DFT results

Compound  Space group  System  Functional  RPBE molecular adsorption energy of H2 [eV]
D03 Co3Fe  -  (110) surface  RPBE  -0.17
AlAu2Pd8  C2/m  (51-1) surface  RPBE  -0.09
pyrochlore Ti2Er2O7  -  (211) surface  RPBE  -0.09
CuZrSi  Pnma  (210) surface  RPBE  -0.20